CaFePtSi$_2$ (I$\bar{4}$m2)
functional: DFT (r2SCAN)
density of states within about 0.2 eV of the Fermi level: 0.365 states/eV per atom

Ti$_6$ZnTe$_2$ (P$\bar{6}$2m)
functional: hybrid DFT (HSE06)
remark: doubtful: the average over energy may be far from the value at the Fermi level itself, and can even change the other way
density of states within about 0.2 eV of the Fermi level: 0.391 states/eV per atom

MgYCu$_2$ (Fm$\bar{3}$m), on the lattice of MgYAu2
functional: TM
density of states within about 0.2 eV of the Fermi level: 0.856 states/eV per atom
mean Fermi velocity: 4.375 10⁵ m/s

Ta$_3$Pd$_2$ (I4/mmm)
functional: HSE12s
density of states within about 0.2 eV of the Fermi level: 0.529 states/eV per atom